At the r²SCAN level, Ca2Au5Al3 (Cmc21) shows a nearest neighbours (Au–Al) of 2.56 Å and a nearest neighbours (Ca–Au) of 2.93 Å.
According to r²SCAN, Sc2Co (I4/mcm, no. 140) has a mean Bader charge (Sc) of 1.19 e and a mean Bader charge (Co) of -2.38 e.